Computed values

| Compound | Symmetry | System | Theory | Remark | Result |
|---|---|---|---|---|---|
| NiAl | Pm-3m | free-standing 1.21 nm thick (110) film, 6 atomic layers, with 8.6 H atoms/nm² adsorbed in an ordered layer on the top face, 300 K, current along [1-10] | PBEsol on rescaled r²SCAN geometries | not checked against measurements | ballistic conductance per unit width for a Fermi level shift of -0.2 eV 10.1 G₀/nm; ballistic conductance per unit width for a Fermi level shift of -0.1 eV 10.8 G₀/nm; ballistic conductance per unit width for a Fermi level shift of +0.1 eV 11.8 G₀/nm; ballistic conductance per unit width for a Fermi level shift of +0.2 eV 11.8 G₀/nm |
| CH3 adsorbed on Al-terminated θ-CuAl2(001) | - | simulation cell of 1.46 nm² in the surface plane | optB88-vdW//rev-vdW-DF2 | not checked against measurements; at best metastable in rev-vdW-DF2; may be far too high, as forms that rebuild the surface were set aside | average E_ads at 10.9 adsorbates/nm², negative for exothermic adsorption -1.80 eV |
| gas-phase dissociation P(tBu)Cl2⁻ → P(tBu)Cl + Cl⁻ | - | - | ωB97M-V//ωB97X-D3(BJ) | not checked against measurements | dissociation energy at 0 K 0.69 eV |
| wurtzite AlN | P63mc | C on N's site, in its lowest form at each charge | hybrid DFT (HSE06) | not checked against measurements | (0/+) thermodynamic transition level above the valence band edge 0.70 eV; dε(+1/0)/dP, referenced to the VBM -5 meV/GPa; pressure derivative of the (+1/0) level depth below the conduction-band minimum 49 meV/GPa |
| Cu2O(100) with bridging OH at an areal density of 5.6/nm², standing in for copper's native oxide | - | tetrakis(dimethylamido)zirconium adsorbed, supercell area 1.43 nm², p_gas = 10 Pa | transition-state theory on HSE06-D3(BJ)//r²SCAN+rVV10 | not checked against measurements; includes a rearrangement of the surface | log10 θ_mol,eq (fractional, non-reactive) at 250 °C -5.3 |
| Al(CH3)2Cl/Cu(111) adsorption system | - | - | r²SCAN+rVV10//rev-vdW-DF2 | the same calculation in rev-vdW-DF2 missed its lab check | adsorption energy E_ads (negative = bound) -1.36 eV; formation energy taking Al(s), CH4(g), HCl(g) and H2(g) as the reference states -1.14 eV |
| bare Ru(0001) | - | ordered monolayer of the phosphonic acid C4H11O3P (R-PO(OH)2 → RPO3H* + ½ H2, R = butyl), 3.17 molecules per nm², 1 per cell | rev-vdW-DF2 | - | total number of gauche linkages in the tails 0 per cell; mean number of adsorbate–substrate bonds 3 per molecule; mean bond length between adsorbate O and surface Ru 2.25 Å |
| gas-phase reaction PMe2(SH) → PMe2 + SH | - | - | r²SCAN-D4//PBE0-D3(BJ) | not checked against measurements | bond dissociation enthalpy at 298 K 281.6 kJ mol⁻¹ |
| pseudomorphic Os on Ti(0001) | - | - | RPBE | the same calculation in r2SCAN+rVV10 missed its lab check on wetting; the slab's magnetism may be an artefact; includes a change of the substrate itself | incremental formation energy per atom of layer 1 vs. unstrained bulk metal (negative values indicate wetting) -0.07 eV; ΔE_f (ML 2) per atom vs. unstrained bulk metal 0.98 eV; first-monolayer wetting energy per unit area relative to the bulk metal (negative = wetting) -0.15 J m-2; average energy per atom to desorb the whole first monolayer as free atoms 7.66 eV; burial energy per atom of the first monolayer, below the substrate's top layer -0.27 eV |
| Pt(MeCp)Me3 adsorbed on bare RuAl(110) | - | coverage 1.00 per nm², reacted: split into PtC8H12 (on Al and Ru), CH3 (on Al and Ru) and H (on Ru), 4 Pt-C and 1 C-H bonds opened | vdW-DF2 | the same calculation in r2SCAN+rVV10 missed its lab check; other products may be lower | ΔE_ads, reactive, from the gas phase (exothermic < 0) -1.39 eV |
| gaseous pentakis(dimethylamido)niobium (Nb(NMe2)5) | - | Nb atom (bonded to 5 N), one molecule in free space | RPBE ΔSCF on r²SCAN+rVV10 geometries | its lab check passed, but lacked some of these elements; its calibration, in a metal, may not carry over; less sure for a transition metal in a compound | Nb 3d5/2 binding energy (referenced to the vacuum level, calibrated to one measured line) 209.82 eV |
| freestanding (-101)-oriented monoclinic ZrO2 (P21/c) thin film with a thickness of 8 cation layers | - | ε_∥ = +1.5% (biaxial), no surface passivation | HSE06 on r²SCAN+rVV10 geometries | not checked against measurements | γ_surf (mean of both faces, relative to the equally strained crystal) 1.3 J m-2; E − E_bulk(monoclinic P21/c, unstrained) 391.5 meV per cation; E_rel of the parent bulk at equal strain (ref. unstrained bulk m-phase, P21/c) 25.8 meV per cation; absolute vacuum-level difference between the two surfaces 0.00 eV |
| Ga-Zn-O in the amorphous phase (Ga:Zn at. ratio 1:5) | - | O atom (bonded to 3 Zn; 3.59 Å from the defect) at interstitial H (charge -1; as a hydroxyl; nearest metals Zn at 2.4 Å, Zn at 2.4 Å, Zn at 2.6 Å, Zn at 2.6 Å and Zn at 3.3 Å) | HSE06 on r²SCAN geometries | such values missed their lab check; a learned potential made the glass; it may ionize in a larger cell; metals trap two of the electrons, and in HSE06 such forms are almost never as stable as charge +1; includes a lasting rearrangement of the glass | ¹⁷O QCC (C_Q) 3.19 MHz |
| atomic N adsorbed on bare Rh(111) | - | coverage 1.01 per nm² | RPBE | - | shortest bond length between an N atom of the adsorbate and an Rh atom of the surface 1.90 Å |
| one potassium atom on free-standing monolayer 1H-TaS2 with oxygen in place of one sulfur of the upper face | - | - | RPBE on rev-vdW-DF2 geometries | not checked against measurements | permeation barrier through the sheet from the upper side, relative to the adsorption site where the atom lands 7.87 eV; E_b(bottom→top) through the sheet, referenced to the landing site 7.71 eV |
| transfer of one H atom from adsorbed cyclo[CH(SiH2)CHCHCHCH] to the surface, giving cyclo[CH(SiH)CHCHCHCH]*, on the silicon-terminated (10-12) facet of NbSi2 | - | - | rev-vdW-DF2 | this method missed its lab check | E_a from the adsorbed reactant 0.75 eV |
| OH-terminated amorphous Ta2O5 (4.7 OH nm⁻²) | - | reaction SiMe2(NMe2)2 → SiC6H18N2(H)* (in which the surface's O-H bond parts, with what it took from the surface in brackets; SiMe2(NMe2)2 = bis(dimethylamino)dimethylsilane), lateral cell area: 1.27 nm² | rev-vdW-DF2//r²SCAN+rVV10 | not checked against measurements; one patch of a glass that a learned potential made; the slab has a lower form | ΔE_rxn (separated reactants → adsorbed products) -1.42 eV |
| wurtzite Al0.67Sc0.33N with Mg on 4.17% of the cation sites and Hf on 4.17% of the cation sites | - | stress-free, one quasi-random Al28Sc16Hf2Mg2N48 cell | r²SCAN+rVV10 | this method missed its lab check | thickness-extensional coupling factor squared, k_t² 24.7 % |
| α-Si3N4 | P31c | Ta on Si's site, on the 6c site with 4 N neighbours at a mean 1.74 Å | DD-RSH-CAM | a charge may not be stable; the carriers may be the host's own; this method missed its lab check | lowest thermodynamically stable charge state -5 e |
| Si-O bond breaking by HF in the water-solvated Si(CH3)3-OSiH3 cluster model of a low-permittivity organosilicate | - | microsolvated by 3 extra waters, 1 mol/L etchant, associative route | PBE0-D3(BJ)/SMD//B3LYP-D4 | this method missed its lab check | ΔG of the reactant complex vs. separated reactants (25 °C) 27.0 kJ mol⁻¹; relative Gibbs energy of the intermediate adduct (25 °C, separated reactants taken as zero) 111.9 kJ mol⁻¹; relative Gibbs energy of the post-reaction complex (25 °C, separated reactants as zero) 19.0 kJ mol⁻¹ |
| gas-phase dissociation SnF4(OH2)⁺ (in loosely held pieces) → SnF4 + H2O⁺ | - | - | ωB97M-V//ωB97X-D3(BJ) | not checked against measurements; DFT may falsely share the charge between the ion's pieces | dissociation energy at 0 K 1.20 eV |
| SiH3N(CH3)2 + HCl → SiH2ClN(CH3)2 + H2 (gas-phase protonolysis) | - | - | r²SCAN-D4//ωB97X-D3(BJ) | - | ΔH_r(T = 298 K) -107.3 kJ mol⁻¹ |
| Ge_2Si≡Ge• centre near the interface of SiO2 on relaxed Si0.25Ge0.75(001) | - | 0.5 Å into the Si0.25Ge0.75 from interface 2, total charge 0, reaction: Ge• + H2 → Ge-H + H | LC-ωPBE + transition-state theory with a kT/h prefactor | one path at one site in one model; the released atom ends up bonded, not free; the same calculation in HSE06 missed its lab check | log10 of the ZPE-corrected reverse rate constant in s⁻¹ at 125 °C -5.3; log10 of the ZPE-corrected reverse rate constant in s⁻¹ at 400 °C 2.4 |
| the gas-phase dissociation PN → P + N | - | parent molecule: phosphorus mononitride | B2GP-PLYP-D3(BJ)//ωB97X-D3(BJ) | not checked against measurements | 0 K bond dissociation energy 6.14 eV |
| amorphous InGaZnO4 with a surface OH density of 6.9 nm⁻² | - | surface In atom (bonded to 5 O; 4.2 Å below the adsorbate-free surface's top heavy atom) beside reacted SiCl4 (split into Cl3Si (on O) and Cl (on Ga)), coverage 0.86 × 10¹⁴ cm⁻² | PBEsol ΔSCF on r²SCAN+rVV10 geometries | its lab check passed, but had no case like this; one small patch, and a learned potential made the glass; the surface is metastable, as it has a lower form; other products may be lower | In 3d5/2 relative binding energy (substrate line set to zero) 0.18 eV |
| Zn-doped Al(111) (one substitutional dopant, site 4.7 Å below the surface) | - | - | RPBE on rescaled rev-vdW-DF2 geometries | the same calculation in rev-vdW-DF2 missed its lab check on pure metals | formation energy of substitutional Zn on the Al site (referenced to the elemental solids) 0.11 eV |
| slab model of the orthorhombic Pca21 Hf0.5Zr0.5O2 (101) surface (free-standing, 8 cation layers) | - | polar axis c, Hf and Zr in alternate planes, at +3% biaxial strain, with 1 × (OH⁻ added on the positive face and H⁺ added on the negative face) per 39 Å² cell | HSE06 on r²SCAN+rVV10 geometries | not checked against measurements; sensitive to the arrangement of H; the k-mesh can miss a band edge | ionisation potential at the positive polar surface 7.77 eV; IP (P⁻ surface) 5.89 eV; electron affinity χ of the positively poled surface 3.28 eV; EA of the negatively polarized surface 1.40 eV; calculated band gap E_g (counting any surface states) 4.5 eV |
| amorphous Ga-Zn oxide (Ga:Zn = 1:1) | - | Ga atom (bonded to 4 O; 3.84 Å from the defect) at an O vacancy holding one H (charge +1; as H on metal; the missing O was bonded to 3 Ga; nearest metals Ga at 1.7 Å, Ga at 2.0 Å, Ga at 2.7 Å, Zn at 3.2 Å and Zn at 3.2 Å) | DFT (r2SCAN) | not checked against measurements; a learned potential made the glass; without the cell's charged background, about 0.2 eV higher per unit of positive charge; with the core hole its sign may differ | Ga 1s XPS binding energy shift (initial-state approximation) referenced to the mean of all Ga sites in the defect-free film -0.37 eV; initial-state ΔBE(Ga 1s) vs. the same atom without the defect -0.06 eV |
| free-standing slab model of the anatase (I41/amd) TiO2 (101) surface containing 4 cation layers | - | clean surface | one-shot HSE06 on r²SCAN+rVV10 orbitals and geometries | not checked against measurements | γ_surf (mean of both faces) 0.6 J m-2 |
| MoP | P-6m2 | free-standing 1.78 nm thick (11-20) film, 11 atomic layers, 300 K, current along [0001] | PBEsol + non-self-consistent spin-orbit coupling on rescaled r²SCAN geometries | not checked against measurements; functionals differ widely on its moments | width-normalized ballistic conductance 11.4 G₀/nm; Sharvin conductance per unit cross section G_Sh/A 0.500 ×10¹⁵ S/m²; ratio of ballistic conductance per cross-sectional area to that of the bulk 0.660; relative conductivity σ/σ_bulk (constant-τ approximation, same τ for both) 0.283 |
| clean NiSi(010) surface (indexed in Pnma with b as the shortest axis) | - | C atom (in C4F5; bonded to 2 F and C) of reacted hexafluorobutadiene (split into C4F5 (on Ni and Si) and F (on Si)), coverage 0.89 × 10¹⁴ cm⁻² | PBEsol ΔSCF on r²SCAN+rVV10 geometries | its lab check passed, but had no case like this; the thin slab distorts; the surface is metastable, as it has a lower form; other products may be lower | C 1s core-electron binding energy (CEBE) from E_F on a scale anchored to one measured line 287.37 eV |
| TiO2:Er (rutile, 2 Er_Ti + 1 V_O in 8 f.u.) | - | single-domain Imm2 phase, lowest-energy configuration sampled, clamped at its stress-free lattice, 0 K, parent rutile axes ordered a ≤ b | DFT-LDA | the same calculation in r2SCAN+rVV10 missed its lab check; undoped rutile TiO2 comes out much too soft | mean static relative permittivity 32.3; static dielectric constant ε_0 in the a direction 29.4; static permittivity in the b direction 29.4; static dielectric constant along c 38.2 |